We ran rev-vdW-DF2 on TaZrSiGe (No. 47) and found that its electronic DOS in a window of about ±0.2 eV centered on the Fermi energy is 0.494 states/eV per atom and its mean Fermi speed is 5.962 10⁵ m/s.